Formula; Space group; System; Theory; Remark; Maximum local spin moment [μ_B]
PdCuP2O7; C2; F substituting for O (site 3 of 4), 1 in 21; DFT (PBEsol); not the ground state; 0.554
Cs2LiBi; No. 63; V(Bi) (q = 0), supercell of 32 atoms; r2SCAN+rVV10; -; 0.067
MnGa3; No. 136; -; HSE06 hybrid DFT; -; 1.477
NiVO4; No. 12; -; HSE06 hybrid DFT; -; 0.926
Ca4FePtO8; No. 65; -; HSE06 hybrid DFT; -; 3.527
Zn2VO4(100) surface; No. 12; d_slab = 5.1 Å; r2SCAN meta-GGA; -; 0.889
RbCrI3(100) surface; No. 12; d_slab = 13.6 Å; r2SCAN+rVV10; -; 3.864
K3CrO8; No. 121; -; r2SCAN meta-GGA; -; 1.120
orthorhombic CuGeO3; Pmma; -; r2SCAN+rVV10; not the ground state; 0.688
Hf4Cr2CN5; P-3m1; -; HSE12s; -; 2.707
Cu5ZnO8; No. 119; Cd(Cu) (4-fold site), substituted fraction x = 1/10; r2SCAN meta-GGA; -; 0.924
Rb2NaMnF6; -; (100) film, about 12 Å thick; HSE06 hybrid DFT; -; 3.463